{"formula": "FePt2Rh", "sg": "I-4m2", "case": "at 4 GPa", "xc": "rev-vdW-DF2", "cell volume per atom [A^3/atom]": 14}
{"formula": "tetragonal Al3BN2P2", "sg": "P-4m2, no. 115", "xc": "PET-OMAD-S (machine-learned potential)", "cell volume per atom [A^3/atom]": 13}
{"formula": "tetragonal Hf2RhAu3", "sg": "P4mm, no. 99", "case": "-1% [110] uniaxial strain", "xc": "HISS", "cell volume per atom [A^3/atom]": 18}
{"formula": "PbHg2ZnS4", "sg": "R3m", "xc": "PBEsol+D3(BJ)", "cell volume per atom [A^3/atom]": 25}